Computed values

silicon, complex formed by the Co interstitial and substitutional Al, charge 0, spin 1, about C3v symmetry, nucleus: Si with 4 Si at 2.35 to 2.36 Å, 4.58 Å from the atom with the most spin, mean of 3 alike; PBEsol on HSE06 geometries; net spin on the atom (in its Voronoi cell) 0.009 electrons
ordered Hf0.5Zr0.5O2 (Pc), oxygen–hafnium divacancy, polar orthorhombic phase, Hf and Zr in alternate (001) planes, charge -1, spin 1/2, on the O site with 2 Hf and 1 Zr at a mean 2.11 Å, about C1 symmetry, nucleus: Hf with 7 O at 2.06 to 2.25 Å, 3.82 Å from the atom with the most spin; PBEsol on HSE06 geometries (remark: this charge is never the stable one); net spin on the atom (in its Voronoi cell) 0.004 electrons
InGaZnO4 (P2/m), Li on Zn's site, Ga and Zn ordered in rows, charge 0, spin 1/2, about C1 symmetry, nucleus: Ga with 5 O at 1.87 to 2.12 Å, 1.91 Å from the atom with the most spin; DD-PBE0 on HSE06 geometries; net spin on the atom (in its Voronoi cell) -0.011 electrons
alpha-quartz silicon dioxide (P3221), Au interstitial, charge +2, spin 1/2, about C2 symmetry, nucleus: Si with 4 O at 1.59 to 1.66 Å, 3.33 Å from the atom with the most spin, mean of 2 alike; DD-PBE0 on HSE06 geometries; net spin on the atom (in its Voronoi cell) -0.001 electrons
monoclinic hafnium dioxide (P21/c), complex formed by the H interstitial and N replacing O, charge -1, spin 1/2, on the O site with 3 Hf at a mean 2.08 Å, about C1 symmetry, nucleus: Hf with 7 O at 2.06 to 2.24 Å, 3.38 Å from the atom with the most spin; DFT-HSE06 (remark: this charge is never the stable one); net spin on the atom (in its Voronoi cell) 0.034 electrons; net s spin on the atom (in its PAW sphere) 0.001 electrons; net d spin on the atom (in its PAW sphere) 0.033 electrons
β-Si3N4 (P63/m), O on N's site next to P on Si's site, charge +1, spin 1/2, on the N site with 3 Si at a mean 1.73 Å, about Cs symmetry, nucleus: Si with 4 N at 1.72 to 1.78 Å, 3.07 Å from the atom with the most spin, mean of 2 alike; r²SCAN on HSE06 geometries (remark: this charge is never the stable one); net spin on the atom (in its Voronoi cell) 0.008 electrons
4H-silicon carbide, vacant C site, 4H polytype, charge +1, spin 1/2, on the quasi-cubic site of C, about Cs symmetry, nucleus: Si with 4 C at 1.88 to 1.90 Å, 3.03 Å from the atom with the most spin, mean of 2 alike; DFT-HSE06; net spin on the atom (in its Voronoi cell) 0.010 electrons; net s spin on the atom (in its PAW sphere) 0.002 electrons; net p spin on the atom (in its PAW sphere) 0.004 electrons; net d spin on the atom (in its PAW sphere) 0.001 electrons
rutile stannic oxide, O self-interstitial, charge +1, spin 1/2, about C1 symmetry, nucleus: Sn with 6 O at 1.96 to 2.10 Å, 2.09 Å from the atom with the most spin; DD-PBE0 on HSE06 geometries; net spin on the atom (in its Voronoi cell) 0.000 electrons
zinc-blende Si0.5Ge0.5, Cu replacing Si, an ordered alloy, charge 0, spin 1/2, about Cs symmetry, nucleus: Si with 4 Ge at 2.40 Å, 6.07 Å from the atom with the most spin; PBEsol on HSE06 geometries (remark: not the lowest state that a search found; not HSE06's ground state; probably depends on the cell's size; a mean over unlike nuclei or directions; sensitive to the k-mesh); net spin on the atom (in its Voronoi cell) 0.014 electrons
gallium(III) nitride, Fe interstitial, charge +3, spin 5/2, about C3v symmetry, nucleus: Ga with 4 N at 1.88 to 2.06 Å and 1 Fe at 2.54 Å, 2.54 Å from the atom with the most spin, mean of 3 alike; DD-PBE0 on HSE06 geometries; net spin on the atom (in its Voronoi cell) -0.003 electrons
germanium, vacancy, at the measured lattice, charge -2, spin 1, about C3v symmetry, nucleus: Ge with 4 Ge at 2.45 to 2.46 Å, 4.27 Å from the atom with the most spin, mean of 3 alike; r²SCAN on HSE06 geometries (remark: the ground state is unsure; probably depends on the cell's size; sensitive to the k-mesh); net spin on the atom (in its Voronoi cell) 0.024 electrons
sinoite (disilicon dinitride oxide), Fe replacing Si, charge +1, spin 3/2, about C1 symmetry, nucleus: Si with 1 O at 1.61 Å and 3 N at 1.71 to 1.75 Å, 3.04 Å from the atom with the most spin; PBEsol on HSE06 geometries (remark: the ground state is unsure); net spin on the atom (in its Voronoi cell) 0.018 electrons